Simulation summary

optB88-vdW gives the (101) surface of BaPbCl4 [P4/mmm] (4.1 Å film) an EA of 3.84 eV. r2SCAN+rVV10 predicts that the HfB12 (0 0 1) surface [No. 225] (7.3 Å film) has a N(E) within ~0.2 eV of EF of 0.202 states/eV per atom.